Within hybrid DFT (HSE06), interstitial Cu in amorphous Ta2O5 (mean over sites) (remark: this method failed its lab check; a learned potential made the glass; only 1 of 6 sites gave a value) is found to have an effective Hubbard correlation energy U of the defect in the +1 charge state of 2.41 eV and an effective Hubbard correlation energy U of the defect in the 0 charge state of -0.42 eV.
A Tl_{Zr} center in ZrO2 glass (mean over sites) was studied in hybrid DFT (HSE06) (remark: this method failed its lab check; a learned potential made the glass), where its effective Hubbard correlation energy U of the defect in the -2 charge state equals -1.00 eV.
Within hybrid DFT (HSE06), a P_{O} center in InGaZnO4 glass (mean over sites) (remark: this method failed its lab check; a learned potential made the glass) is found to have an effective Hubbard correlation energy U of the defect in the 0 charge state of -1.37 eV.
Within hybrid DFT (HSE06), an Ag_{i} center in Al2O3 glass (mean over sites) (remark: this method failed its lab check; a learned potential made the glass) is found to have an effective Hubbard correlation energy U of the defect in the +1 charge state of 4.01 eV and an effective Hubbard correlation energy U of the defect in the 0 charge state of -0.28 eV.
C on O's site in amorphous TiO2 (mean over sites) was studied in hybrid DFT (HSE06) (remark: this method failed its lab check; a learned potential made the glass; only 2 of 6 sites gave a value), where its effective Hubbard correlation energy U of the defect in the 0 charge state equals 0.70 eV and its effective Hubbard correlation energy U of the defect in the -1 charge state equals -1.14 eV.
Within hybrid DFT (HSE06), a Sn_{Al} center in LaAlO3 glass (mean over sites) (remark: this method failed its lab check; a learned potential made the glass) is found to have an effective Hubbard correlation energy U of the defect in the 0 charge state of -0.87 eV.
Within hybrid DFT (HSE06), a S_{O} center in La2Hf2O7 glass (mean over sites) (remark: this method failed its lab check; a learned potential made the glass) is found to have an effective Hubbard correlation energy U of the defect in the +1 charge state of -1.43 eV and an effective Hubbard correlation energy U of the defect in the 0 charge state of 3.55 eV.
Within hybrid DFT (HSE06), a Ti_{i} center in La2O3 glass (mean over sites) (remark: this method failed its lab check; a learned potential made the glass) is found to have an effective Hubbard correlation energy U of the defect in the +3 charge state of 0.03 eV.